DFT results

Calculations on half-Heusler HfPtGe [F-43m] with r²SCAN yield a mean electron mass of 1.00 electron masses.